Simulation summary

alpha-Al2O3 (space group No. 167), substitutional Sb impurity at the Al site (Sb_Al), charge -1, spin 1/2, about C3 symmetry, nucleus: Al with 6 O at 1.80 to 1.99 Å, 3.94 Å from the atom with the most spin, mean of 3 alike; HSE (remark: the isotropic part lacks core polarization); a_iso(²⁷Al): 3.53 MHz; b(²⁷Al) = (A∥ − A_iso)/2: 0.48 MHz
wurtzite AlN, antisite N on the Al sublattice (N_Al), charge -1, spin 1/2, about Cs symmetry, nucleus: Al with 4 N at 1.89 to 1.90 Å, 5.89 Å from the atom with the most spin, mean of 2 alike; r²SCAN on HSE06 geometries (remark: the isotropic part lacks core polarization); a_iso(²⁷Al): 2.84 MHz; b(²⁷Al) = (A∥ − A_iso)/2: 0.26 MHz